Computed values

[transition-state theory on rev-vdW-DF2//r²SCAN+rVV10] F-terminated m-ZrO2(-111) (18.0 F nm⁻²), ligand transfer F* + BCl3 → Cl* + BFCl2, which hands Cl to a top Zr atom (originally bonded to 5 F and 3 O), 1.33 nm² slab cell (remark: r2SCAN+rVV10 missed its lab check on barriers; a higher saddle may lie on the way; the starting site has a lower form; the surface is metastable, as it has a lower form): log10 of the rate of crossing the barrier in s⁻¹ (from the gas at 1 Torr, per free site, 150 °C) = -2.2, log10 of the rate of crossing the barrier in s⁻¹ (from the gas at 1 Torr, per free site, 250 °C) = -1.5, log10 of the rate of crossing the barrier in s⁻¹ (from the gas at 1 Torr, per free site, 350 °C) = -1.1, log10 of the rate constant of crossing the barrier in s⁻¹ (from the adsorbed state, 150 °C) = 5.3, log10 of the rate constant of crossing the barrier in s⁻¹ (from the adsorbed state, 250 °C) = 6.5, log10 of the rate constant of crossing the barrier in s⁻¹ (from the adsorbed state, 350 °C) = 7.3
[ωB97X-D3(BJ)] gaseous InMe(NH2)2⁺, doublet, cation of: diamido(methyl)indium (remark: a structure keeps a stray imaginary mode): In-C distance = 2.085 Å, shortest In-N distance (center to ligand) = 1.949 Å, longest In-N distance (center to ligand) = 2.334 Å, smallest C-In-N angle = 106 degrees, largest C-In-N angle = 159 degrees, N-In-N angle = 95 degrees
[HSE06-D3(BJ)//r²SCAN+rVV10] amorphous SiO2 with 4.1 OH/nm², reaction O-H* + AlMe2(OiPr) → O-AlMe2* + iPrOH (AlMe2(OiPr) = isopropoxodimethylaluminium) at a full inhibitor layer of bis(dimethylamino)dimethylsilane (bound by SiMe2(NMe2)2 + H* → SiC4H12N* + C2H7N; 2.1 per nm²), less one molecule per cell,, in-plane cell area 1.45 nm² (remark: not checked against measurements; one patch of a glass that a learned potential made; the reference layer relaxed to a lower form; the slab has a lower form): transition-state energy (relative to the separated reactants) = -0.89 eV, activation barrier (from the adsorbed state) = 0.71 eV, reaction energy (from the separated reactants to the adsorbed products) = -1.78 eV, reaction energy (from the separated reactants to the separated products) = -0.39 eV
[GGA-PBEsol] Ag (Fm-3m), Si on Ag's site at the 1/2⟨110⟩ edge dislocation, Burgers vector 1/2⟨110⟩, line along ⟨112⟩, glide plane (111), one defect per 9.9 Å of line: distance from Si to its nearest atom (in the bulk) = 2.83 Å, Löwdin charge of Si (in the bulk) = -0.97 e
[r²SCAN+rVV10] a single Co adatom on Ru(0001) with Ta in a quarter of its top layer (remark: this method missed its lab check on metal adatoms; the added element's arrangement is assumed): adsorption energy from the free atom (negative if bound) = -4.398 eV
[r²SCAN + SOC + Boltzmann transport] ZnPd5P (P4/mmm) (remark: the same calculation in r2SCAN missed its lab check): phonon-limited resistivity at 673 K (along a) = 32.6 μΩ cm, phonon-limited resistivity at 673 K (along c) = 26.4 μΩ cm, phonon-limited resistivity at 673 K (averaged over directions) = 30.3 μΩ cm
[transition-state theory on rev-vdW-DF2//r²SCAN+rVV10] amorphous Al2O3 with 7.2 OH/nm², reaction C6H6N* + H2 → aniline + H* at a full inhibitor layer of aniline (bound by aniline + OH* → C6H6N* + H2O; 4.5 per nm²), in-plane cell area 1.11 nm², pressure of the gas 10 Pa (remark: r2SCAN+rVV10 missed its lab check on layers' densities and losses; one patch of a glass that a learned potential made; the loss may only thin the layer; the slab has a lower form): log10 of the net rate per site in s⁻¹, ignoring competing reactions (150 °C) = -17.6, log10 of the net rate per site in s⁻¹, ignoring competing reactions (250 °C) = -13.7, log10 of the net rate per site in s⁻¹, ignoring competing reactions (350 °C) = -11.0, log10 of the net rate per site in s⁻¹, ignoring competing reactions (450 °C) = -9.1
[optB86b-vdW on r²SCAN geometries] AlNi (Pm-3m), rhodium impurity atoms dissolved, chemical potentials bounded by the elemental phases or spontaneous vacancy formation, competing compounds not considered (remark: the same calculation in r2SCAN missed its lab check): equilibrium activation energy of diffusion by Ni vacancies, from its most stable site (Ni-rich) = 3.97 eV, equilibrium activation energy of diffusion by Ni vacancies, from its most stable site (Al-rich) = 2.90 eV